Task: estimate the PBEsol on r2SCAN geometries result for Co interstitial in hydrogenated amorphous silicon carbonitride (a-SiCN:H, 39 at.% H) (charge state +1, averaged over cells) (remark: not checked against measurements; the glass is a bond-switching model).
Answer: overall barrier to travel 10 Å from the most stable position 1.55 eV

Task: estimate the scalar-relativistic LDA result for a neutral He atom interacting with a neutral Fe atom in vacuum (energies in the center-of-mass system, classical scattering by the repulsive branch of the lowest state identified) (remark: not checked against measurements).
Answer: σ<sub>MT</sub>(E = 100 eV) 1.12 Å², σ<sub>MT</sub>(E = 300 eV) 0.550 Å², σ<sub>MT</sub>(E = 1000 eV) 0.220 Å² and σ<sub>MT</sub>(E = 3000 eV) 0.0759 Å²

Task: estimate the DD-PBE0 + transition-state theory with r2SCAN prefactors result for H interstitial in 2:3:1 (In:Ga:Zn) amorphous In-Ga-Zn oxide (number of atoms: 174, sample index: 2) (remark: a learned potential made the glass; the activation energy is too high, to judge by measurements).
Answer: activation energy of the defect diffusion coefficient, charge +1, 100–400 °C 1.47 eV and log10 of the frequency factor D<sub>0</sub> for diffusion in cm²/s, charge +1, 100–400 °C -1.5

Q: What does r²SCAN give for O-deficient monoclinic ZrO<sub>2</sub> (P21/c) with 1.56% of O sites vacant and uncompensated (constrained to polar-phase (111) (ε<sub>biaxial</sub> = +2%), own most stable orientation, Zr<sub>32</sub>O<sub>63</sub> per cell) (remark: not checked against measurements)?
A: The shortest edge length of the pseudo-cubic unit cell is 4.984 Å, the second-longest pseudocubic lattice parameter is 5.141 Å and the longest edge of the pseudocubic cell is 5.352 Å.

Q: What does GGA-PBEsol give for O on N's site in a stack of orthorhombic Hf0.5Zr0.5O2 between TiN(111) electrodes with 5.6 more O per nm² (at a depth of 1.1 Å into the electrode from interface 1, bonded to 6 Ti, 6.3×10¹³ cm⁻²) (remark: one site in one model; not checked against measurements)?
A: The defect formation energy at the electrode Fermi level, referenced to O<sub>2</sub> and N<sub>2</sub> molecules is -1.18 eV.

Task: estimate the r²SCAN result for a Zn atom (bonded to 4 O; to 5 O without the defect; 2.30 Å from the defect) at an O vacancy holding one H (charge -1; as H on metal; the missing O was bonded to 1 In, 1 Ga and 2 Zn; nearest metals Ga at 2.0 Å, In at 2.1 Å, Zn at 2.3 Å, Zn at 2.4 Å and In at 3.6 Å) in InGaZnO<sub>4</sub> with an amorphous structure (remark: such values missed their lab check; a learned potential made the glass; it may ionize in a larger cell; metals trap two of the electrons, and in HSE06 such forms are almost never as stable as charge +1; the sign means little, as η is near 1).
Answer: ⁶⁷Zn quadrupolar coupling constant C_Q -28.6 MHz and quadrupolar asymmetry parameter η<sub>Q</sub> 0.95

Task: estimate the r2SCAN+rVV10 result for a short-circuited SrIrO<sub>3</sub>/BaTiO<sub>3</sub>/SrIrO<sub>3</sub> (001) capacitor with a tetragonal P4mm film and IrO<sub>2</sub>-terminated electrodes (abrupt interfaces, cubic-phase perovskite SrIrO<sub>3</sub> strained to match a single-domain, BaO-terminated film of 17 cation planes) (remark: not checked against measurements; a band edge is near the Fermi level in r2SCAN+rVV10, so carriers may spill into the film).
Answer: E<sub>⊥</sub> in the film (normal to the film plane, negative if opposing P) -2.5 MV/cm

Task: estimate the rev-vdW-DF2 result for SiH2I adsorbed on Ru/Si-terminated CsCl-type RuSi(110) precovered with 6.2 CO per nm² (cell cross-section 0.97 nm^2).
Answer: q<sub>ads</sub> (Bader) 0.08 e, adsorption-induced work function change -0.08 eV and maximum harmonic vibrational wavenumber of the adsorbate 2092 cm^-1

Q: What does r²SCAN give for Mo_Ni at the Σ3 (112)[1-10] STGB in CsCl-type NiAl (Ni-site substitution, d = 2.4 Å from the GB plane, GB area per solute 0.80 nm²) (remark: not checked against measurements)?
A: The E<sub>seg</sub> relative to a substitutional site in bulk NiAl (negative if bound) is -0.18 eV.

Q: What does LAK on r2SCAN geometries give for an O atom (bonded to 2 In and 2 Ga; to 2 In and 1 Ga without the defect; 2.31 Å from the defect) at an O vacancy (charge +2; the missing O was bonded to 1 In, 2 Ga and 1 Zn; nearest metals Zn at 2.0 Å, In at 2.1 Å, Ga at 2.2 Å, Ga at 2.3 Å and In at 3.7 Å) in a-In–Ga–Zn–O with cation ratio In:Ga:Zn = 3:1:2 (remark: such values missed their lab check; a learned potential made the glass; includes a lasting rearrangement of the glass)?
A: The oxygen-17 quadrupolar coupling C_Q is 4.63 MHz.

Task: estimate the PBEsol on r2SCAN geometries result for Rh_i in amorphous Ru<sub>46</sub>W<sub>28</sub>N<sub>26</sub> (atom relaxed after insertion at the largest voids, unweighted mean over sites) (remark: not checked against measurements; a learned potential made the glass; the glass settled further at some sites).
Answer: formation energy in the Rh-rich limit (bulk Rh reference) 0.46 eV

Q: What does r²SCAN give for HfO<sub>2</sub> (monoclinic, P21/c) (in-plane cell vectors of the polar phase's (101) plane scaled by -3% biaxial strain, own orientation of lowest energy) (remark: not checked against measurements; the monoclinic phase is strongly distorted)?
A: The calculated E<sub>gap</sub> is 5.06 eV.

Task: estimate the ωB97M-V without VV10//ωB97X-D3(BJ) result for gaseous MgCl(OSiMe3) (name: chloro(trimethylsiloxo)magnesium) (remark: not checked against measurements).
Answer: static electronic polarizability (α<sub>xx</sub> + α<sub>yy</sub> + α<sub>zz</sub>)/3 14.8 Å³

Q: What does RPBE on rescaled r2SCAN geometries give for F<sub>i</sub> in Mo (Im-3m, no. 229) (ground-state configuration, F adjacent to 4 Mo, F<sub>2</sub> gas as the F reservoir) (remark: not checked against measurements)?
A: The heat of solution without zero-point correction is 1.98 eV and the solution energy including r2SCAN zero-point energy is 2.04 eV.

Q: What does a mean-field microkinetic model on RPBE//rev-vdW-DF2 (worse than guessing on published processes) give for thermal ALD of Ru on Ru(0001) using Ru(PF₃)₅ and (CH₃)₂NNH₂ (doses: 10 Pa for 2 s then 100 Pa for 10 s, with 5 s purges) (remark: this model missed its lab check; no growth of Ru; that may be false, as this functional puts deposition too far uphill)?
A: The net GPC (Ru, 300 °C) is 0.00 atoms/nm² and the net GPC (Ru, 400 °C) is 0.00 atoms/nm².

Task: estimate the DFT-LDA result for polar orthorhombic (Pca21) ZrO2 with Fe on 12.5% of the cation sites and compensating vacancies on 3.12% of the O sites (stress-free, one quasi-random Zr28Fe4O62 cell, uniform polarization reversal with oxygen crossing the cation planes, through Pbcm) (remark: not checked against measurements; includes an atom's hop to another site; an electronic state is unsure).
Answer: polarization switching barrier 115.0 meV per formula unit and ΔE(reversed − initial), same dopant site occupancy 20.7 meV per formula unit

Q: What does GGA-PBEsol give for the band of the bend of OH bonded to Si (mixed with the Si-O stretch of OH bonded to Si; the 3rd highest in wavenumber of 3 such; 2 modes per cell) at the reacting site after the step O-H* + SiMe3Cl → O-SiMe3* + HCl on amorphous SiO2 with 4.1 OH per nm² (1.5 nm² cell) (remark: not checked against measurements; one small patch, and a learned potential made the glass; the product may have lower forms)?
A: The out-of-plane IR intensity per cell is 77 km/mol.

Q: What does rev-vdW-DF2 give for AlH<sub>3</sub> adsorbed on IrAl(110) exposing both Al and Ir atoms (remark: this method missed its lab check on binding energies; a bond is so stretched that an adsorbate may be little more than its pieces)?
A: The harmonic free energy of adsorption at 10 Pa and 200 °C is -2.52 eV, the harmonic free energy of adsorption at 10 Pa and 300 °C is -2.29 eV and the harmonic free energy of adsorption at 10 Pa and 400 °C is -2.06 eV.

Q: What does RPBE give for the Σ13 (320)/[001] symmetric tilt boundary in a bcc tantalum bicrystal (remark: the same calculation in r2SCAN missed its lab check)?
A: The grain boundary formation energy is 1.173 J m⁻².

Q: What does HSE06 on r2SCAN+rVV10 geometries give for a freestanding (110)-oriented ZrO<sub>2</sub> thin film 4 cation layers thick, cut from the ferroelectric orthorhombic Pca2_1 phase (polar axis [001], no adsorbates) (remark: not checked against measurements; the k-mesh can miss a band edge)?
A: The E<sub>ea</sub> relative to the bulk conduction-band edge (mean of both sides) is 1.31 eV.

Q: What does LAK on r2SCAN geometries give for an H atom (neighbours Zn at 1.74 Å (which has 3 O), Zn at 1.85 Å (4 O), In at 2.13 Å (6 O); nearest O at 2.18 and 2.34 Å) with the most spin in its sphere at interstitial H (charge 0; as H on metal; nearest metals Zn at 1.7 Å, Zn at 1.9 Å, In at 2.1 Å, In at 2.7 Å and Zn at 3.1 Å) in non-crystalline In-Zn oxide of metal composition In:Zn = 1:3 (remark: a learned potential made the glass; the structure isn't a minimum in HSE06; this form is never the stable one in HSE06)?
A: The local s spin magnetization inside the PAW sphere is 0.166 electrons.

Q: What does CCSD(T)//ωB97X-D3(BJ) give for dissociative electron ionisation of an isolated CrO<sub>2</sub>Cl<sub>2</sub> molecule into CrOCl<sub>2</sub>⁺, atomic oxygen and 2 outgoing electrons (remark: not checked against measurements; some of this molecule's thresholds have a large triples correction; spin-contaminated)?
A: The thermodynamic threshold energy at 0 K is 14.86 eV.

Q: What does HSE06 on r2SCAN geometries give for heavily nitrogen-doped 4H-SiC (P6_3mc) with 1.56% carbon-site substitution (7.6×10²⁰ cm⁻³) (periodic supercell, dopant charge state q = 0, k site next to 4 Si, undoped r2SCAN cell parameters, site point group 3m, SOC not included) (remark: this method missed its lab check; another form is close in energy, and other methods may prefer it; the Fermi level is uncertain)?
A: The Fermi energy E<sub>F</sub> above the valence-band maximum (VBM) is 3.351 eV.

Task: estimate the HSE06-D3(BJ)//r2SCAN+rVV10 result for the reaction N-H* + Ru(tmm)(CO)3 → N-Ru(CO)3(tmm·H)* (Ru(tmm)(CO)3 = tricarbonyl(trimethylenemethane)ruthenium) at a full inhibitor layer of acetylacetone (enol) (bound by Hacac + NH2* → C5H7O2* + NH3; 3.4 per nm²), less one molecule per cell, on a-Si<sub>3</sub>N<sub>4</sub> with 4.3 NH<sub>2</sub>/nm² and 4.3 NH/nm² (simulation cell cross-section 1.16 nm²) (remark: not checked against measurements; its edge-sharing tetrahedra may be unusually reactive; one patch of a glass that a learned potential made; other bonds change too; the slab has a lower form).
Answer: E(adsorbed products) − E(separated reactants) 1.00 eV

Q: What does HISS give for near-interface regular oxygen atom, a-HfO<sub>2</sub> on a-InGaZnO<sub>4</sub> (5.7 Å into the amorphous HfO2 from interface 1, total charge +1, reaction: O-H → H on another O, sought towards the channel's middle) (remark: one path at one site in one model; an end point may not be fully relaxed; not checked against measurements)?
A: The barrier for the forward reaction is 0.68 eV.

Task: estimate the r2SCAN + Boltzmann transport with a constant relaxation time result for Ni<sub>12</sub>Zr<sub>2</sub>P<sub>7</sub> (P-6, no. 174) (r2SCAN-relaxed structure) (remark: this method missed its lab check on Hall coefficients for a constant mean free path; the mean Hall coefficient's sign depends on the scattering that is assumed; so anisotropic that a polycrystal's value can lie far from the mean).
Answer: ordinary low-field Hall coefficient R<sub>H</sub> for B ∥ a at 295 K (negative for electrons) 5.63 ×10⁻¹⁰ m³/C, low-field ordinary Hall coefficient R<sub>H</sub> at 295 K for B ∥ c -6.33 ×10⁻¹⁰ m³/C and ordinary ⟨R<sub>H</sub>⟩ (295 K, B → 0, orientation average) 1.65 ×10⁻¹⁰ m³/C

Q: What does r2SCAN ΔSCF on HSE06 geometries give for an Al atom (bonded to 1 H at 1.77 Å and 4 N at 1.92 to 2.00 Å; bonded to the added H; 4.2 Å into the Al0.25Ga0.75N from the interface at the Ga face (0001) of GaN) at interstitial H (charge -1; 4.8 Å into the Al0.25Ga0.75N from the interface at the Ga face (0001) of GaN) in a stack of pseudomorphic Al<sub>0.25</sub>Ga<sub>0.75</sub>N/GaN(0001) (remark: atoms' shifts narrowly missed their lab check; one small model of the interface; the alloy is an ordered stand-in; the frozen core made Al's shifts 12% off in test molecules)?
A: The Al 2p BE shift (reference: mean line position inside defect-free Al<sub>0.25</sub>Ga<sub>0.75</sub>N) is -0.58 eV.

Q: What does r²SCAN give for the Σ21(541) STGB (tilt axis [-111]) in fcc-Ag (remark: may depend on the cell's size)?
A: The distance from the centre of the largest interstitial void to the nearest atomic nucleus is 2.16 Å.

Q: What does transition-state theory on ωB97M-V//PBE0-D3(BJ) give for the gas-phase reaction SiH2I2 + HF → SiH2FI + HI (remark: not checked against measurements; the barrier from the reactants' complex may be much higher)?
A: The log10 of the pseudo-first-order rate coefficient (s⁻¹) at 200 °C under 100 Pa of the co-reactant is -7.8, the log10 of the pseudo-first-order rate coefficient (s⁻¹) at 300 °C under 100 Pa of the co-reactant is -5.9 and the log10 of the pseudo-first-order rate coefficient (s⁻¹) at 400 °C under 100 Pa of the co-reactant is -4.5.

Q: What does RPBE-D3//r2SCAN+rVV10 give for atomic F adsorbed on 4H-SiC(000-1), with one H on each top C atom (coverage 1.02 per nm²) (remark: not checked against measurements; a bond of the surface opens)?
A: The binding energy to the surface (negative if bound) is -2.80 eV and the adsorption energy per half F<sub>2</sub> molecule consumed, free F<sub>2</sub> as reference is -1.82 eV.

Task: estimate the r2SCAN-D4//ωB97X-D3(BJ) result for the gas-phase dissociative ionization e⁻ + GeMe(vinyl) → GeMe + C2H3⁺ + 2 e⁻ (remark: not checked against measurements).
Answer: thermodynamic threshold energy at 0 K 11.75 eV

Q: What does LAK give for Mg on Hf's site in a stack of monoclinic HfO<sub>2</sub>(010) between TiN(001) electrodes with 3.7 more O per nm² (6-fold O-coordinated site in m-HfO<sub>2</sub>, 3.2 Å from the electrode's outermost plane at interface 1, 9.4×10¹³ cm⁻²) (remark: one site in one model; not checked against measurements)?
A: The formation energy at the electrode's Fermi level (against hcp Mg and hcp Hf) is 1.77 eV.